We ran r2SCAN on K8In11 [R-3c] and found that its Bader volume averaged over K sites is 27.8 Å3 and its Bader volume averaged over In sites is 46.8 Å3. When Y6HfS8 [Fm-3m] is calculated with r2SCAN, the mean atoms-in-molecules (AIM) charge on Y is 1.80 e, the mean atoms-in-molecules (AIM) charge on Hf is 1.90 e and the mean atoms-in-molecules (AIM) charge on S is -1.58 e.